Calculated properties

Task: estimate the r2SCAN meta-GGA result for Si3Ge (P-4m2) with Zn on 2.08% of the Si sites (7.5×10²⁰ cm⁻³) (ordered alloy, periodic array of neutral dopants, site beside 2 Si and 2 Ge, at the undoped r2SCAN lattice, site symmetry mm2) (remark: the same calculation in HSE06 missed its lab check; another form is close in energy, and other methods may prefer it).
Answer: effect of spin-orbit interaction on the optical effective mass m*$_{opt}$ (pure host, rigid bands, equal hole count) 2 %

Q: What does r2SCAN meta-GGA give for F-43m CdTe containing 2.3×10²⁰ cm⁻³ of As_Te defects (1.56% of Te sites) (periodic neutral dopants, pristine r2SCAN+rVV10 cell) (remark: the same calculation in HSE06 missed its lab check)?
A: The effect of spin-orbit interaction on the optical effective mass m*$_{opt}$ (pure host, rigid bands, equal hole count) is 2 %.

Q: What does r2SCAN meta-GGA give for InAlP2 (P-4m2) with Si on 3.12% of the In sites (3.4×10²⁰ cm⁻³) (ordered alloy, periodic array of neutral dopants, at the undoped r2SCAN lattice) (remark: the same calculation in HSE06 missed its lab check)?
A: The relative shift in the optical (conductivity) effective mass caused by the spin–orbit interaction (undoped host, rigid-band model, matched electron concentration) is 2 %.

Q: What does r2SCAN meta-GGA give for Si3Ge (P-4m2) with P on 1.04% of the Si sites (3.8×10²⁰ cm⁻³) (ordered alloy, periodic array of neutral dopants, site beside 4 Si, at the undoped r2SCAN lattice, site symmetry -42m) (remark: the same calculation in HSE06 missed its lab check; another form is close in energy, and other methods may prefer it)?
A: The relative shift in the optical (conductivity) effective mass caused by the spin–orbit interaction (undoped host, rigid-band model, matched electron concentration) is 0.0 %.